Simulation summary

| crystal | space group | theory | result |
|---|---|---|---|
| TlFr5F6 | C2/m | r2SCAN meta-GGA | NN Tl–F separation 2.86 angstrom; NN Fr–F separation 3.00 angstrom |
| Au2AgMg2 | C2/m | r2SCAN meta-GGA | NN Mg–Au separation 2.76 angstrom; NN Mg–Ag separation 2.77 angstrom |
| OsLiRbCl6 | P312 | r2SCAN+rVV10 | NN Os–Cl separation 2.34 angstrom; NN Li–Cl separation 2.51 angstrom; NN Rb–Cl separation 3.23 angstrom |
| YK3As2S8 | C2/c | r2SCAN+rVV10 | NN As–S separation 2.13 angstrom; NN Y–S separation 2.77 angstrom; NN K–S separation 3.12 angstrom |
| CoLa2Ge3 | P6/mmm | r2SCAN meta-GGA | NN Co–Ge separation 2.33 angstrom; NN La–Ge separation 3.24 angstrom |
| Ru2MgY2 | Immm | r2SCAN meta-GGA | dNN(Ru–Ru) 2.45 angstrom; NN Mg–Ru separation 2.75 angstrom; NN Y–Ru separation 2.95 angstrom |
| Sn2BeF6 | C2/c | r2SCAN+rVV10 | NN Be–F separation 1.54 angstrom; NN Sn–F separation 2.09 angstrom |
| Fe2LiP3O10 | P2_1/m | r2SCAN+U | NN P–O separation 1.50 angstrom; NN Li–O separation 2.00 angstrom; NN Fe–O separation 2.09 angstrom |
| Hf6RuGa2 | P-62m | r2SCAN meta-GGA | NN Hf–Ru separation 2.63 angstrom; NN Hf–Ga separation 2.91 angstrom |
| BiAg2F6 | C2/m | r2SCAN meta-GGA | NN Ag–F separation 2.21 angstrom; NN Bi–F separation 2.32 angstrom |
| Rh2Sr6NI3 | C2/m | r2SCAN+rVV10 | NN Sr–N separation 2.67 angstrom; NN Sr–Rh separation 2.93 angstrom; NN Sr–I separation 3.41 angstrom |
| TcNa2K3O6 | C2/m | r2SCAN meta-GGA | NN Tc–O separation 1.89 angstrom; NN Na–O separation 2.39 angstrom; NN K–O separation 2.56 angstrom |
| InAu6Y | C2/m | r2SCAN meta-GGA | NN Au–In separation 2.86 angstrom; dNN(Au–Au) 2.91 angstrom; NN Y–Au separation 2.97 angstrom |
| LiEr2S2O8F3 | Pbcn | r2SCAN meta-GGA | NN S–O separation 1.47 angstrom; NN Li–F separation 1.91 angstrom; NN Er–O separation 2.21 angstrom; NN Er–F separation 2.23 angstrom |
| FrS3 | P-1 | r2SCAN+rVV10 | dNN(S–S) 2.03 angstrom; NN Fr–S separation 3.57 angstrom |
| RhNiY3 | P2_1/m | r2SCAN meta-GGA | dNN(Ni–Ni) 2.37 angstrom; NN Y–Rh separation 2.88 angstrom |
| MnZnLi4O6 | C2 | r2SCAN+U | NN Mn–O separation 1.89 angstrom; NN Zn–O separation 1.98 angstrom; NN Li–O separation 2.01 angstrom |
| ordered Cs0.5Rb0.5AgI2 | I222 | r2SCAN+rVV10 | NN Ag–I separation 2.65 angstrom; NN Rb–I separation 3.63 angstrom; NN Cs–I separation 3.74 angstrom |
| RhNi3Zr2Si4 | P-4m2 | r2SCAN meta-GGA | NN Ni–Si separation 2.21 angstrom; NN Rh–Si separation 2.34 angstrom; NN Zr–Ni separation 2.94 angstrom |
| VLiHP3O10 | P2/c | r2SCAN+U | NN H–O separation 1.21 angstrom; NN P–O separation 1.50 angstrom; NN V–O separation 1.97 angstrom; NN Li–O separation 2.08 angstrom |
| PtN2Se2 | C2/m | r2SCAN+rVV10 | dNN(N–N) 1.09 angstrom; NN Pt–Se separation 2.51 angstrom |
| Mn4OF6 | P42/nmc | r2SCAN+U | NN Mn–O separation 2.05 angstrom; NN Mn–F separation 2.13 angstrom |
| Ga4Cu3MgSr2 | P-4m2 | r2SCAN meta-GGA | NN Cu–Ga separation 2.51 angstrom; NN Mg–Ga separation 2.67 angstrom; NN Sr–Ga separation 3.27 angstrom |
| Mg6Au5Zn | Immm | r2SCAN meta-GGA | NN Mg–Au separation 2.77 angstrom; NN Mg–Zn separation 2.86 angstrom |